Calculated properties

| Formula | Space group | System | Theory | V/N [Å3/atom] |
|---|---|---|---|---|
| Pt5Rh | P4/mmm, tetragonal | - | r²SCAN+D3(BJ)-ATM+SOC | 15 |
| AcCsTe2 | R-3m, rhombohedral | - | PET-MAD-S 1.6 (machine-learned potential) | 45 |
| YLiSTe | R-3m | - | HSE06 | 25 |
| Ge5Si2Sn | Cmm2, orthorhombic | - | HISS+SOC | 23 |
| Sb2Sn2Te5 | Cm, monoclinic | - | HSE06 | 34 |
| Ga2ScZn | R-3m, rhombohedral | - | MS-PBEl | 18 |
| HfMoZnZr | P4mm, tetragonal | - | LDA | 17 |
| Be4OS3 | P-43m, cubic | - | r²SCAN+rVV10 | 12 |
| Sr2Mg4Pt2SnPb | Amm2 | - | optB88-vdW | 25 |
| Br2HfI4Li2 | C2/m, monoclinic | - | PBEsol | 35 |
| L12 Al3Ti | - | - | optB86b-vdW | 16 |
| AlGeO3 | P-31m | at 10 GPa | LAK | 11 |